Calculated properties

GaSiF₅ [Immm] was studied in r2SCAN meta-GGA, where its NN Si–F separation equals 1.65 Å and its NN Ga–F separation equals 2.50 Å.